fluorinated (001) surface of monoclinic HfO2 with a bridging F coverage of 7.6 nm⁻², F atom (in C5HF6O2; bonded to C, and to Hf of the surface) of reacted hexafluoroacetylacetone (enol) (split into C5HF6O2 (on Hf) and H (on O)), coverage 0.95 × 10¹⁴ cm⁻² / HSE06 ΔSCF on r2SCAN+rVV10 geometries (remark: not checked against measurements; one of several forms of this termination; the surface is metastable, as it has a lower form; other products may be lower) / F 1s chemical shift relative to F bonded to C in gas-phase Hhfac, mean over 3 alike atoms -0.46 eV
phosphosilicate glass (PSG) with P:Si = 1:8 (Si32P4O74 model), one Kr atom, at one cell's bottleneck, in a ring of 9 Si, 1 P and 10 O atoms, centred 1.37 Å from the nearest atom of the undisturbed glass, closest contact Kr to O 2.73 Å / rev-vdW-DF2 on r2SCAN+rVV10 geometries (remark: not checked against measurements; the glass is a bond-switching model) / percolation barrier for permeation through the glass, measured from the free gas 1.58 eV / activation energy for diffusion, from the most stable site to the top of the easiest path through the glass 1.88 eV
amorphous In-Zn oxide (In:Zn = 2:1), In atom (bonded to 5 O; 2.55 Å from the defect) at interstitial H (charge -1; as a hydroxyl; nearest metals In at 2.4 Å, In at 2.5 Å, Zn at 2.6 Å, In at 2.7 Å and In at 2.8 Å) / LAK on r2SCAN geometries (remark: such values missed their lab check, which had only other elements; a learned potential made the glass; it may ionize in a larger cell; metals trap two of the electrons, and in HSE06 such forms are almost never as stable as charge +1; includes a lasting rearrangement of the glass) / nuclear quadrupole interaction constant C_Q(¹¹⁵In) 97 MHz
SiO2(101) (α-cristobalite, 4.9 single silanols/nm²), band of the bend of OH bonded to Hf and Ta (mixed with the Hf-O stretch of O bonded to Hf and Ta; the lower in wavenumber of 2 such; one mode per cell) at the reacting site after the step Ta-O-H* + HfCl4 → Ta-O-HfCl3* + HCl (earlier: TaCl5 binds at O-H and loses Cl as HCl, then H2O replaces the grafted group's Cl with OH, releasing HCl (four times)), A_cell = 1.6 nm² / DFT (PBEsol) (remark: not checked against measurements; the product may have lower forms; rough, from few k-points) / per-cell infrared absorption intensity summed over x and y in the surface plane 230 km/mol
gaseous SiCl2(PMe3), name: dichloro(trimethylphosphine)silicon / G0W0@ωB97X-D3(BJ)//ωB97X-D3(BJ) / binding energy of occupied level 7, counted from the highest, with levels of like energy grouped 12.5 eV / binding energy of occupied level 8, counted from the highest, with levels of like energy grouped 13.1 eV / binding energy of occupied level 9, counted from the highest, with levels of like energy grouped 14.6 eV / binding energy of occupied level 10, counted from the highest, with levels of like energy grouped 15.2 eV / binding energy of occupied level 11, counted from the highest, with levels of like energy grouped 15.4 eV / binding energy of occupied level 12, counted from the highest, with levels of like energy grouped 15.9 eV
reaction Rh(CH2CHCH2)(CO)2* → Rh(CH2CHCH)(CO)2* + H* on Si-terminated MnP-type RhSi(011) (axes b < a < c) precovered with 3.8 CH2CHCH2 per nm², lateral cell area: 1.58 nm² / harmonic transition-state theory on r2SCAN+rVV10//rev-vdW-DF2 (remark: the same calculation in rev-vdW-DF2 missed its lab check on clean surfaces' barriers; the layer has a lower arrangement that the search missed; the barrier may be far too high, as the path may not begin at the reactant's lowest pose; the barrier may be too low, as DFT didn't follow the whole path; may be too fast, as any rise to the separated fragments isn't counted) / log10 of the forward rate constant in s⁻¹ at 200 °C 0.7 / log10 of the forward rate constant in s⁻¹ at 300 °C 3.1 / log10 of the forward rate constant in s⁻¹ at 400 °C 4.9
amorphous GeSe2, one H2O molecule, at one cell's bottleneck, centred 1.84 Å from the nearest atom of the undisturbed glass, closest contact H to Se 2.30 Å / rev-vdW-DF2 on r2SCAN+rVV10 geometries (remark: not checked against measurements; a learned potential made the glass; a lower path may be missing) / percolation barrier for permeation through the glass, measured from the free gas 0.03 eV / activation energy for diffusion, from the most stable site to the top of the easiest path through the glass 0.53 eV
Bi3SbTe6 in No. 166, Ge_Te center, ordered alloy, Wyckoff position 6c coordinated by 3 Bi atoms at 3.07 Å on average / HSE06 hybrid DFT (remark: a charge may not be stable; a further charge may be stable; this method missed its lab check) / most positive stable charge state 4 e / lower limit of the stable charge states -2 e